DFT results

crystal & case & method & remark & zero-point correction to the forward barrier (with hydrogen) [eV] & zero-point correction to the forward barrier (with deuterium) [eV] & zero-point correction to the reverse barrier (with hydrogen) [eV] & zero-point correction to the reverse barrier (with deuterium) [eV] & zero-point correction to the reaction energy (with hydrogen) [eV] & zero-point correction to the reaction energy (with deuterium) [eV] \\
\hline
a Si dangling bond (backed by two O and one Si) near the interface of SiO2 on Si(110) & 1.4 Å into the amorphous SiO2 from interface 1, total charge 0, reaction: Si-Cl + H2O → Si-OH + HCl & r²SCAN & one path at one site in one model; a higher saddle may be missing; only H's modes are counted, with one too many at the saddle; not checked against measurements & 0.000 & 0.000 & 0.103 & 0.073 & -0.103 & -0.073 \\